First-principles data

| crystal | space group | case | theory | DOS near E_F (about ±0.4 eV) [states/eV per atom] |
|---|---|---|---|---|
| AsGa₆N₃P₂ | P31m, No. 157 | Zn-on-Ga substitution (ZnGa) (next to 3 N), 5.56% Zn doping | vdW-DF-cx | 0.113 |